{"formula": "La3Pb", "sg": "Pm-3m, no. 221", "xc": "PBEsol", "density [g/cc]": 8.353, "mean nearest-neighbour (NN) spacing [Å]": 3.526, "unit-cell edge length a [Å]": 4.987, "average bond length from La to its 12 closest atoms [Å]": 3.526}
{"formula": "tetragonal PbTiO3", "xc": "PBE", "unit-cell edge length a [Å]": 3.844, "unit cell dimension c [Å]": 4.757, "density [g/cc]": 7.161, "mean nearest-neighbour (NN) spacing [Å]": 1.991, "average distance from Ti to the nearest atom [Å]": 1.745, "lab value": "a = 3.895, c = 4.146 Å (tetragonal perovskite, 298 K), density 7.9 g/cm³ (single crystal)"}
{"formula": "Ni2SeS", "sg": "P-6m2", "case": "1 + 1 superlattice", "xc": "PBE", "formation energy per atom [eV atom⁻¹]": -0.2}
{"formula": "WSeTe", "case": "sheet, two layers, turned 180°, Te over W", "xc": "HSE06@PBE", "remark": "doubtful", "electron affinity [eV]": 4.2}
{"formula": "InAlP2", "sg": "P-4m2", "xc": "PBEsol+SOC", "remark": "doubtful", "conduction-band effective mass [m_0]": 0.15}
{"formula": "NbMoCSi", "sg": "P3m1, no. 156", "xc": "PBEsol", "calculated bandgap [eV]": 0.0}
{"formula": "In2SeS", "case": "nanosheet, two layers, parallel, Se over S", "xc": "PBE+D3(BJ)", "calculated bandgap [eV]": 1.3}
{"formula": "Ta2Nb2AsP3", "sg": "Pm", "case": "2 + 2 superlattice", "xc": "PBE", "mean atomic volume [A^3/atom]": 16}